Within DFT-PBEsol, BaPbS2O6 (P21/m) is found to have an energy relative to the composition-weighted average of PbSO3 and BaSO3 in their Pnma forms of 3.150 meV/atom.
Within DFT (LDA), monoclinic Ba3PbS4O12 (Pm) (remark: doubtful: it includes the strain energy of another functional's geometry) is found to have an energy relative to the composition-weighted average of PbSO3 and BaSO3 in their Pnma forms of 0.783 meV/atom.